{"formula": "SnGe2Si7C2", "sg": "Cm", "xc": "PET-OMat-S (machine-learned potential)", "remark": "doubtful: the cell and its end members may not have kept one structure", "alloy formation enthalpy from the Cm parent compounds Ge3Si7C2 and Sn3Si7C2 [meV per atom]": 12.48}